Calculated properties

Calculations on a surface Ir atom (bonded to 9 Ir, and to N of the adsorbate; 0.2 Å above the adsorbate-free surface's top heavy atom; one of 2 alike) beside intact adsorbed Zr(NEtMe)4 on clean (111) surface of iridium (coverage 0.63 per nm²) with RPBE ΔSCF on r2SCAN+rVV10 geometries (remark: its lab check passed, but had no case like this) yield a core-level Ir 4f7/2 binding energy (from the Fermi level, calibrated to one measured line) of 60.69 eV and a core-level Ir 4f7/2 binding-energy shift (relative to the substrate's own line) of -0.12 eV.